With PBEsol, we obtain for Ag$_{6}$GaSn in Pmm2, #25 (+3% biaxial strain parallel to (001), zero out-of-plane strain) (remark: doubtful) an E$_{strain}$ of 20.01 meV/atom.
With PET-OMat-S (machine-learned potential), we obtain for NbWMo$_{2}$ in Cmm2, #35 (-1.5% strain applied along the [100] axis) an E$_{strain}$ of 3.844 meV/atom and an axial stress under uniaxial loading (tensile positive) of -5.030 GPa.